Calculated properties

DFT-PBEsol gives the band of the bend of CH bonded to two C and Hf (the 6th highest in wavenumber of 6 such; 3 modes per cell) at the reacting site after the step O-H* + (O)2Hf(C5H5)(NMe2)* → (O)3Hf(C5H5)* + HNMe2 (earlier: HfCp(NMe2)3 binds at O-H and loses NMe2 as HNMe2, then the grafted group loses NMe2 as HNMe2 to another O-H) on a-SiO2 (4.1 OH/nm²) (computational cell 1.5 nm² in area) (remark: such values missed their lab check in r2SCAN+rVV10; one small patch, and a learned potential made the glass; the product may have lower forms) an intensity-weighted harmonic frequency ΣI_iω_i/ΣI_i of 807 cm^-1.